Calculated properties

Q: What does r²SCAN+rVV10 and r²SCAN give for Al2 Cu2 S1 Te3 (space group C2, No. 5)?
A: The elastic constant C46 is 0.1 GPa.